{"formula": "elemental silicon (Si)", "case": "tungsten on a lattice site (W_{Si}), most stable configuration of each charge state", "xc": "DFT-HSE06", "defect relaxation volume for q = 0 [Å^3]": 6.5, "rate of change of formation energy with (001) in-plane biaxial tensile strain at charge 0 [meV/%]": -50, "slope of defect formation energy vs. axial tensile strain, uniaxial stress in the [110] direction, q = 0 [meV/%]": -23}
{"formula": "scandium trialuminide (Al3Sc)", "sg": "Pm-3m, #221", "case": "antimony incorporated on the aluminum sublattice (Sb_{Al})", "xc": "DFT-r2SCAN", "Ω_rel (supercell size: 216 sites) [Å^3]": 8.3, "d_min(defect–Sc) [Å]": 2.89, "Bader charge of the Sb defect atom [e]": -1.58}
{"formula": "corundum (aluminum(III) oxide)", "case": "chromium incorporated on the aluminum sublattice (Cr_{Al}), most stable configuration of each charge state", "xc": "DFT-r2SCAN", "remark": "not checked against measurements", "defect relaxation volume in charge state +1 at EF = E_VBM [Å^3]": 2.2, "V_rel (q = +1, EF = CBM) [Å^3]": 10.2}
{"formula": "beta-trisilicon tetranitride", "case": "silicon–nitrogen divacancy (v_{Si}–v_{N}), most stable configuration of each charge state", "xc": "DFT-HSE06", "remark": "not checked against measurements", "defect relaxation volume in charge state -1 at EF = E_VBM [Å^3]": -7.7, "V_rel (q = -1, EF = CBM) [Å^3]": -10.0, "biaxial strain coefficient of the formation energy ((001) plane, tensile strain positive) in charge state -1, Fermi energy at the valence-band maximum [meV/%]": 274, "dE_f/dε for uniaxial stress ∥ [100] (ε > 0 in tension, q = -1, EF = E_VBM, min. over orientations) [meV/%]": 1, "strain coefficient of the formation energy (tension positive) for uniaxial loading along [100] with free lateral relaxation, most positive over orientations, charge -1, Fermi level at EV [meV/%]": 181}
{"formula": "CuAu-type In0.5Ga0.5As", "case": "silicon incorporated on the indium sublattice (Si_{In}), ordered alloy, lowest-energy configuration for each charge state", "xc": "DFT-HSE06", "remark": "not checked against measurements", "defect relaxation volume in charge state +1 at EF = E_VBM [Å^3]": -13.6, "V_rel (q = +1, EF = CBM) [Å^3]": 3.1, "biaxial strain coefficient of the formation energy ((001) plane, tensile strain positive) in charge state +1, Fermi energy at the valence-band maximum [meV/%]": 6, "sensitivity of the formation energy to tensile strain along [100] of the tetragonal unit cell with transverse directions stress-free, charge state +1, EF = VBM [meV/%]": 3}
{"formula": "indium gallium zinc oxide (InGaZnO4)", "sg": "P2/m, #10", "case": "zinc-on-gallium antisite (Zn_{Ga}), ordered-cation model, ground-state structure for each q", "xc": "DFT-HSE06", "remark": "not checked against measurements", "defect relaxation volume for q = 0 [Å^3]": 3.8}
{"formula": "4H-carborundum", "case": "oxygen–hydrogen complex (O_{i}–H_{i}), most stable configuration of each charge state", "xc": "DD-r2SCAN", "remark": "not checked against measurements", "defect relaxation volume in charge state +1 at EF = E_VBM [Å^3]": 11.3, "V_rel (q = +1, EF = CBM) [Å^3]": 11.7, "biaxial strain coefficient of the formation energy ((001) plane, tensile strain positive) in charge state +1, Fermi energy at the valence-band maximum [meV/%]": -368, "dE_f/dε for uniaxial stress ∥ [100] (ε > 0 in tension, q = +1, EF = E_VBM, min. over orientations) [meV/%]": -191, "strain coefficient of the formation energy (tension positive) for uniaxial loading along [100] with free lateral relaxation, most positive over orientations, charge +1, Fermi level at EV [meV/%]": -57}
{"formula": "Rh", "sg": "Fm-3m", "case": "Si on Rh's site", "xc": "RPBE", "remark": "the same calculation in PBEsol missed its lab check", "trace of the relaxation volume tensor [Å^3]": -1.9, "slope of the defect formation energy versus biaxial strain in the (111) plane (tensile positive) [meV/%]": 42, "slope of defect formation energy vs. axial tensile strain, uniaxial stress in the [100] direction [meV/%]": 11}